First-principles data

crystal & case & theory & remark & Fermi-referenced Ru 3d5/2 XPS binding energy calibrated to a single measured peak [eV] & ΔE$_{B}$(Ru 3d5/2) relative to the substrate line [eV] & Ru 3d5/2 CLS in the initial-state approximation, relative to the substrate peak [eV] & Ru 3d5/2 core-level shift from the substrate line (final-state part only) [eV] \\
\hline
bare Ru(0001) & surface Ru atom (bonded to 9 Ru, and to O of the adsorbate; level with the adsorbate-free surface's top heavy atom; one of 2 alike) beside intact adsorbed acetylacetone (enol), coverage 0.99 per nm² & r²SCAN ΔSCF on r²SCAN+rVV10 geometries & its lab check passed, but had no case like this & 279.81 & -0.19 & -0.14 & -0.05 \\